{"compound": "Zr3Ta4", "space_group": "I4/mmm", "method": "DFT-r2SCAN", "4d-projected local density of states at the Fermi level per eV per zirconium atom": 1.07, "5d-projected local density of states at the Fermi level per eV per tantalum atom": 0.89}